Simulation summary

HSE06 run on ordered Hf₀.₅Zr₀.₅O₂ (Pc), Y_Hf-Al_Zr complex, ordered alloy, lowest-energy configuration for each charge state (remark: not checked against measurements) finished: V_rel (q = 0) = 6.5 Å³, rate of change of formation energy with (001) in-plane biaxial tensile strain at charge 0 = -85 meV/%, strain derivative of the defect formation energy under uniaxial tension along [100], charge state 0 = 6 meV/%
HSE06 run on zinc-blende ZnS (F4̄3m), V_S-Cl_S complex, ground-state structure at each charge state q (remark: energies and stresses disagree on it; not checked against measurements) finished: defect relaxation volume in charge state +1 at EF = E_VBM = -6.2 Å³, defect relaxation volume in charge state +1 at EF = E_CBM = 3.9 Å³
HSE06 run on cubic scandium oxide, N_O-N_O complex, ground-state structure at each charge state q (remark: not checked against measurements) finished: defect relaxation volume in charge state +2 at EF = E_VBM = 6.6 Å³, defect relaxation volume in charge state +2 at EF = E_CBM = 9.2 Å³
r²SCAN run on rutile tin dioxide (P4₂/mnm), Mo_Sn defect, ground-state structure at each charge state q (remark: not checked against measurements) finished: V_rel (q = 0) = -1.5 Å³
DD-r²SCAN run on θ-alumina (C2/m), Mg_Al-F_O complex, ground-state structure at each charge state q (remark: not checked against measurements) finished: V_rel (q = 0) = 5.3 Å³, rate of change of formation energy with (001) in-plane biaxial tensile strain at charge 0 = -127 meV/%, strain derivative of the defect formation energy under uniaxial tension along [100], charge state 0 = -25 meV/%
HSE06 run on gallium arsenide, Te_As-Ga_As complex, ground-state structure at each charge state q (remark: the spin is unsure) finished: defect relaxation volume in charge state +1 at EF = E_VBM = 21.9 Å³, defect relaxation volume in charge state +1 at EF = E_CBM = 40.7 Å³, (dE_f/dε_∥)_min over orientations, (001) biaxial strain, tension positive, q = +1, EF = E_VBM = -126 meV/%, (dE_f/dε_∥)_max over orientations, (001) biaxial strain, tension positive, q = +1, EF = E_VBM = -89 meV/%, minimum ∂E_form/∂ε over orientations, uniaxial tension along [110] with lateral relaxation, charge state +1, Fermi level at Ev = -82 meV/%, formation energy change per unit tensile strain under [110] uniaxial stress, highest value over orientations, q = +1, EF at the valence band maximum = -5 meV/%
r²SCAN run on orthorhombic titanium disilicide (Cmcm), Arᵢ defect, alternative low-energy site, Ar kicks out a host Si atom and occupies its site, coordinated by 2 Ti and 7 Si, 0.69 Å from the nearest ideal Si position, with host Si displaced off-lattice (remark: rough, from a coarse k-mesh) finished: relaxation volume = 33.1 Å³
r²SCAN run on zinc-blende ZnSe (F-43m), Cl on Se's site next to In on Zn's site, in its lowest form at each charge (remark: the pair may not be bound; not checked against measurements) finished: defect relaxation volume in charge state +2 at EF = E_VBM = 23.2 Å³, defect relaxation volume in charge state +2 at EF = E_CBM = 44.2 Å³, strain derivative of the defect formation energy, dE_f/dε, for biaxial tension in the (001) plane, q = +2, EF at the VBM = -78 meV/%, minimum ∂E_form/∂ε over orientations, uniaxial tension along [110] with lateral relaxation, charge state +2, Fermi level at Ev = -42 meV/%, formation energy change per unit tensile strain under [110] uniaxial stress, highest value over orientations, q = +2, EF at the valence band maximum = -37 meV/%
DD-r²SCAN run on beta-Ga2O3 (C2/m), Ca on Ga's site next to Hf on Ga's site, in its lowest form at each charge (remark: not checked against measurements) finished: defect relaxation volume in charge state +1 at EF = E_VBM = 21.4 Å³, defect relaxation volume in charge state +1 at EF = E_CBM = 28.6 Å³
DD-r²SCAN run on 4H-silicon carbide (P6₃mc), Sc_Si-P_Si complex, ground-state structure at each charge state q (remark: not checked against measurements) finished: V_rel (q = 0) = 7.0 Å³, rate of change of formation energy with (001) in-plane biaxial tensile strain at charge 0 = -249 meV/%, dE_f/dε for uniaxial stress ∥ [100] (ε > 0 in tension, q = 0, min. over orientations) = -123 meV/%, dE_f/dε for uniaxial stress ∥ [100] (ε > 0 in tension, q = 0, max. over orientations) = -86 meV/%
HSE06 run on wurtzite AlN (P63mc), Ca on Al's site next to Ge on Al's site, in its lowest form at each charge (remark: not checked against measurements) finished: V_rel (q = 0) = 12.7 Å³, rate of change of formation energy with (001) in-plane biaxial tensile strain at charge 0 = -288 meV/%, dE_f/dε for uniaxial stress ∥ [100] (ε > 0 in tension, q = 0, min. over orientations) = -112 meV/%, dE_f/dε for uniaxial stress ∥ [100] (ε > 0 in tension, q = 0, max. over orientations) = -97 meV/%
DD-r²SCAN run on alpha-quartz silica (P3₂21), Mg_Si-Ge_Si complex, ground-state structure at each charge state q (remark: not checked against measurements) finished: defect relaxation volume in charge state -1 at EF = E_VBM = 18.2 Å³, defect relaxation volume in charge state -1 at EF = E_CBM = -2.4 Å³